Computed values

With DFT-PBEsol, we obtain for YMnSi (Pnma) a phonon-limited resistivity at 300 K of 170.0 μΩ cm.
Calculations on ZnSrSi (P6$_3$/mmc) with DFT (r2SCAN) yield a phonon-limited resistivity at 300 K of 74.0 μΩ cm.